DFT results

AlIn2As3 (Cm), neutral copper interstitial defect (Cu(i)), 30-atom cell, from the pure elements
functional: MACE-MPA-0 (machine-learned potential)
formation energy E_f: 1.2 eV

NbTaC2 (R-3m), neutral tantalum-site vacancy (V(Ta)), 28-atom cell, from the pure elements
functional: PBE
formation energy E_f: 4.0 eV

MoW2Ge2Si4 (Cm), neutral silicon-site vacancy (V(Si)) (next to 2 Ge, 3 Si and 5 W), 27-atom cell, from the pure elements
functional: PBE
remark: doubtful: it includes the strain energy of another functional's geometry
formation energy E_f: 2.4 eV

nevskite (BiSe) (P-3m1), neutral Se vacancy (site 1 of 3), 36-atom cell, Se-rich
functional: PBE+D3(BJ)
formation energy E_f: 1.9 eV

MgZn2O3 (Cm), neutral O vacancy (site 2 of 6), 36-atom cell, from the pure elements
functional: r2SCAN+rVV10
formation energy E_f: 4.7 eV

B5P3As2 (R3m), neutral native boron interstitial (B(i)), 40-atom cell, from the pure elements
functional: r2SCAN
formation energy E_f: 5.2 eV

Hf3TiC2N2 (R3m), neutral Hf vacancy (site 1 of 3), 32-atom cell, from the pure elements
functional: PBEsol
formation energy E_f: 6.3 eV

AuNa3S2 (R-3c), neutral hydrogen interstitial defect (H(i)), 24-atom cell, from the pure elements
functional: PBEsol
formation energy E_f: 1.5 eV

Ge3Si (R-3m), neutral germanium-site vacancy (V(Ge)) (site 2 of 3), under +1% of biaxial strain in the (0001) plane ({111} on the underlying cubic axes), 32-atom cell, Ge-rich
functional: LDA
remark: doubtful
formation energy E_f: 2.4 eV

Rb2Cs2Cl3Br (Pmm2), neutral chlorine-site vacancy (V(Cl)) (next to 2 Br, 4 Cl, 4 Cs and 4 Rb), under +0.8% of biaxial strain in the (100) plane ({110} on the underlying tetragonal axes), 32-atom cell, from the pure elements
functional: r2SCAN
remark: doubtful: it includes the strain energy of another functional's geometry
formation energy E_f: 4.8 eV

InAgLi2 (F-43m), neutral silver on the lithium site (Ag(Li)) (next to 4 Ag and 4 Li), 32-atom cell, from the pure elements
functional: BLYP
remark: doubtful: it includes the strain energy of another functional's geometry
formation energy E_f: 0.7 eV

SnSi3 (R3), neutral tin-site vacancy (V(Sn)) (site 3 of 3), 24-atom cell, Si-rich
functional: PET-OMAD-S (machine-learned potential)
formation energy E_f: 2.9 eV

AgCs5Se3 (P31m), neutral silver on the cesium site (Ag(Cs)) (3-fold site), 27-atom cell, from the pure elements
functional: PET-OMat-S (machine-learned potential)
formation energy E_f: 1.7 eV

hexagonal HgO, neutral native mercury interstitial (Hg(i)), 24-atom cell, O-rich
functional: PBE+D3(BJ)
formation energy E_f: 3.2 eV

ScLuSi2O7 (C2), neutral oxygen-site vacancy (V(O)) (site 1 of 4), 33-atom cell, from the pure elements
functional: PBE
remark: doubtful: it includes the strain energy of another functional's geometry
formation energy E_f: 5.9 eV

diamond cubic Si, neutral monovacancy (V(Si)), 54-atom cell, from the pure elements
functional: SCC-DFTB (tight binding)
formation energy E_f: 4.2 eV
measured: Si (Fd-3m): vacancy formation energy = 3.6 eV (EPR)